Task: estimate the r²SCAN result for Mg dissolved in ZrSi₂ [Cmcm] (element-rich limits at μ_i = μ_i(pure element) or where a vacancy formation energy reaches zero, other compounds neglected) (remark: this method missed its lab check).
Answer: equilibrium activation energy for diffusion by the Si vacancy mechanism, relative to its most stable site (Zr-rich limit) 1.36 eV and equilibrium activation energy for diffusion by the Si vacancy mechanism, relative to its most stable site (Si-rich limit) 2.15 eV

Q: What does r²SCAN give for La dissolved in TiSi₂ [Cmcm] (element-rich limits at μ_i = μ_i(pure element) or where a vacancy formation energy reaches zero, other compounds neglected) (remark: this method missed its lab check)?
A: The equilibrium activation energy for diffusion by the Si vacancy mechanism, relative to its most stable site (Ti-rich limit) is -0.19 eV and the equilibrium activation energy for diffusion by the Si vacancy mechanism, relative to its most stable site (Si-rich limit) is 2.63 eV.